Simulation summary

## wurtzite AlN (P63mc), vacancy of Al next to a vacancy of N, net spin 1 μB at charge -1 and 0 μB at charge -2
DD-r2SCAN results
remark: the carrier changes its orbital on the way; such barriers missed their lab check, and real ones can be far lower
classical barrier to electron trapping by the defect in charge state -1, from configuration-coordinate curves: 1.06 eV
electron capture barrier from Marcus theory (initial charge state -1): 1.25 eV
Marcus barrier for hole capture in charge state -2: 0.90 eV

## polar orthorhombic HfO2 (Pca2_1, #29), substitutional N on the O site, O site type: 3 × Hf at mean 2.10 Å, spin polarization 1 μB at q = 0 and 0 μB at q = -1, metastable minimum used for q = -1
DFT-HSE06 results
remark: such barriers missed their lab check, and real ones can be far lower
classical barrier to electron trapping by the defect in charge state 0, from configuration-coordinate curves: 1.46 eV
electron capture barrier from Marcus theory (initial charge state 0): 1.34 eV
Marcus barrier for hole capture in charge state -1: 0.26 eV

## monoclinic InGaZnO4 (P2/m, #10), Ga monovacancy neighboring substitutional Si on the Ga site, ordered cations, spin moment of 1 μB in the +1 charge state and 0 μB in the 0 charge state
DFT-HSE06 results
remark: one charge is never the lowest (negative U); the carrier changes its orbital on the way; such barriers missed their lab check, and real ones can be far lower
classical barrier to electron trapping by the defect in charge state +1, from configuration-coordinate curves: 0.00 eV
electron capture barrier from Marcus theory (initial charge state +1): 0.00 eV
Marcus barrier for hole capture in charge state 0: 0.00 eV

## α-quartz GeO2 (P3121), Y on Ge's site, net spin 1 μB at charge 0 and 0 μB at charge -1
HISS results
remark: the same atoms are lower as another defect; one vibration describes it poorly; from an extrapolated curve; such barriers missed their lab check, and real ones can be far lower
ΔE_b for hole capture, q = -1 (classical, from potential energy curves along the configuration coordinate): 0.34 eV